Calculated properties

## VSe (space group Cmcm), at 2 GPa
DFT-PBEsol results
net magnetic moment: 0.00 μB per atom

## hexagonal Ti$_{6}$AlSiC$_{4}$ (space group P$\bar{6}$m2), -2% uniaxial strain along [11-20]
DFT-PBE results
density of states within about 0.4 eV of the Fermi level: 0.326 states/eV per atom
energy relative to the unstrained cell: 5.324 meV/atom
uniaxial stress, positive in tension: -6.774 GPa

## trigonal ordered Mg$_{0.2}$Zn$_{0.8}$O (space group P3m1), +3% uniaxial strain along [1-100], other dimensions held
DFT-PBEsol results
hole mass (harmonic mean over directions): 0.646 m_e
energy relative to the unstrained cell: 6.317 meV/atom
uniaxial stress, positive in tension: 5.910 GPa

## trigonal MgZn$_{5}$Se$_{6}$ (space group P3m1), +1.6% biaxial strain in the (10-10) plane
DFT (LDA) results
energy relative to the unstrained cell: 3.823 meV/atom
mean in-plane stress, positive in tension: 1.802 GPa